First-principles data

r²SCAN gives Y2Rh3Ga intermetallic (R-3m) a 4d-projected local density of states at the Fermi level per eV per yttrium atom of 0.36, a 4d-projected local density of states at the Fermi level per eV per rhodium atom of 0.36, a 4s-projected local density of states at the Fermi level per eV per gallium atom of 0.049 and a 4p-projected local density of states at the Fermi level per eV per gallium atom of 0.35.
r²SCAN predicts that SrNi4As2 (R-3m) has an atomic volume of 15.5 A^3/atom.